Calculations on gaseous Ni(acac)2 (acac: acetylacetonato) with PBE0-D3(BJ) (remark: a ground state's spin is unsure) yield an energy of the triplet relative to the singlet of 0.8 kJ/mol. With DFT (r2SCAN), we obtain for gallium-doped wurtzite Al$_{0.67}$Sc$_{0.33}$N (8.33% of cation sites) ((0001) film, ε$_{xx}$ = ε$_{yy}$ = +3%, single SQS cell (Al$_{28}$Sc$_{16}$Ga$_4$N$_{48}$)) (remark: not checked against measurements) a lattice constant a of 3.367 Å and a lattice constant c of 4.832 Å. With a collision-limit estimate on ωB97M(2)//PBE0-D3(BJ) with Lindemann falloff, we obtain for the gas-phase reaction SiCl3F → SiCl2F + Cl (remark: not checked against measurements) a log10 of an upper bound on the rate constant in s⁻¹ (300 °C, in 100 Pa of N2) of -26.1. With BEEF-vdW on rescaled rev-vdW-DF2 geometries, we obtain for a substitutional Ta impurity at a lattice site 3.7 Å beneath the (110) surface of Cu (remark: the same calculation in rev-vdW-DF2 missed its lab check on pure metals) a substitution energy (Ta taken from solid Ta, Cu returned to solid Cu) of 1.27 eV. With DFT (r2SCAN), we obtain for a germanium–fluorine defect pair (Ge$_\text{Si}$–F$_\text{i}$) in c-Si (charge -1, C3v symmetry, atom: the defect's F, with 1 Si as neighbours) (remark: may depend on the cell's size and k-points) a single-atom (Einstein) wavenumber (stiffest axis, with all other atoms held) of 285 cm-1, a single-atom (Einstein) wavenumber (middle axis, with all other atoms held) of 240 cm-1 and a single-atom (Einstein) wavenumber (softest axis, with all other atoms held) of 238 cm-1. Calculations on a surface O atom (bonded to 2 Hf, and to C of the adsorbate; accepting an H bond from O; 1.8 Å below the adsorbate-free surface's top heavy atom) beside intact adsorbed hexafluoroacetylacetone (enol) on amorphous HfO2 with 6.7 OH per nm² (coverage 0.84 per nm²) with r2SCAN ΔSCF on r2SCAN+rVV10 geometries (remark: its lab check passed, but had no case like this; one small patch, and a learned potential made the glass; at best metastable, as a reacted form is lower; a bond of the surface opens) yield a core-level O 1s binding energy (from the vacuum level of the adsorbate-free surface, calibrated to one measured line) of 536.41 eV, a core-level O 1s binding-energy shift (relative to the substrate's own line) of 2.06 eV, an initial-state part of the O 1s shift (relative to the substrate's own line) of 1.44 eV and a final-state (screening) part of the O 1s shift (relative to the substrate's own line) of 0.62 eV. Calculations on Bi-doped 3C-SiC (F-43m) with 3.7% of the Si sites substituted (1.8×10²¹ cm⁻³) (neutral dopants in a periodic supercell, undoped r2SCAN lattice parameters, without SOC) with TASK on r2SCAN geometries (remark: not checked against measurements) yield a Fermi level above the conduction band edge (undoped host with as many electrons in rigid bands) of 0.761 eV and a density of states at the Fermi level (undoped host with as many electrons in rigid bands) of 4e+21 per eV per cm³. With HSE06-D3(BJ)//r2SCAN+rVV10, we obtain for the reaction Cl* + H* → HCl(g) (recombinative desorption) at neighbouring atoms of two dimers in one row (Si-Cl and Si-H) on otherwise H-covered Si0.5Ge0.5(001)-2×1 (2.46 nm² cell) (remark: r2SCAN+rVV10 missed its lab check on barriers; one random arrangement of the alloy) an activation barrier of 2.99 eV, a reverse barrier (from the adsorbed products) of 0.10 eV and an overall barrier (largest rise from any state to a later one, desorption included) of 3.19 eV. Calculations on a surface Al atom (bonded to 6 Ru and Al, and to O of the adsorbate; 0.1 Å above the adsorbate-free surface's top heavy atom) beside reacted NO (split into N (on Al and Ru) and O (on Al and Ru)) on pristine RuAl(110) (coverage = 1.00/nm2) with PBEsol ΔSCF on r2SCAN+rVV10 geometries (remark: its lab check passed, but had no case like this; other products may be lower) yield a core-level Al 2p3/2 binding-energy shift (relative to the substrate's own line) of 0.47 eV. With r2SCAN+rVV10//rev-vdW-DF2, we obtain for the dissociation of adsorbed CH$_3$CNHCH$_3$ into adsorbed CH$_3$CNHCH$_2$ and H on Ru(0001) (remark: not checked against measurements) a reaction energy (each species adsorbed separately) of -0.23 eV. Calculations on the reaction HI* → H* + I* on Al/Ni-terminated NiAl(110) precovered with 4.3 I per nm² (surface cell area 0.94 nm²) with harmonic transition-state theory on r2SCAN+rVV10//rev-vdW-DF2 (remark: the same calculation in rev-vdW-DF2 missed its lab check on clean surfaces' barriers; any barrier to entering the layer is left out) yield a log10 of the reaction probability per collision from the gas (300 °C, if the layer doesn't block it) of -0.2. Calculations on the loss of F⁻ from TiF(NH$_3$) on gas-phase electron attachment to leave neutral Ti(NH$_3$) with ωB97M-V//ωB97X-D3(BJ) (remark: not checked against measurements; a ground state's spin is unsure) yield a thermochemical threshold energy at 0 K of 2.66 eV.